{"formula": "Ge(100)-(2×1), with one H on each dimer atom", "case": "etch step (*Ge)GeH3 + *Ge-H → *Ge + *Ge + GeH4(g) (GeH4 leaving, with a neighbour's H; once the site has reacted with 2 H2), 1.28 nm² cell", "xc": "r²SCAN+rVV10", "Ge-H distance at the transition state (a bond that the reaction forms) [Å]": 1.59, "scissile Ge–H bond length in the transition structure [Å]": 1.89, "TS bond distance of the Ge–Ge bond cleaved in the reaction [Å]": 3.40}